DFT results

interstitial H in amorphous InGaZnO4 of low density (5.53 g/cm³), charge +1, as a hydroxyl whose O is bonded to In at 2.18 Å, In at 2.30 Å, In at 2.35 Å, with the next O 2.0 Å from H by DFT-r2SCAN (remark: a learned potential made the glass; this method's wavenumbers just missed their lab check) => harmonic O-H stretch wavenumber 3523 cm-1, O-H bond length 0.977 Å, Bader charge of H 0.60 e